DFT results

r2SCAN gives the (112) facet of Ba2 O5 Si1 Sr1 in I4/mcm, no. 140 (remark: perhaps lowered by a distortion) a surface energy per unit area of 0.7 J/m2. r2SCAN gives NbZnGaAl intermetallic in I4̄m2, no. 119 a shear modulus of 83 GPa and a modulus of elasticity in tension of 206 GPa.